First-principles data

Within r2SCAN, a neutral Ag vacancy in BaAgO2 in P4/mmm (32-atom cell) is found to have an average DOS within approximately ±0.4 eV of the Fermi level of 0.408 states/eV per atom.